Simulation summary

With HISS, we obtain for an N dangling bond (backed by two Si) near the interface of Si3N4 on the polar faces of Al0.25Ga0.75N (3.3 Å into the amorphous Si3N4 from interface 2, the N face, (000-1), of Al0.25Ga0.75N against Si3N4, total charge 0, reaction: N• + H2 → N-H + H) (remark: one path at one site in one model; the released atom ends up bonded, not free; an end point may not be fully relaxed; more than one step, with one saddle converged; not checked against measurements) an apparent activation energy relative to the separated neutral dangling bond and gas-phase H2 of 1.09 eV.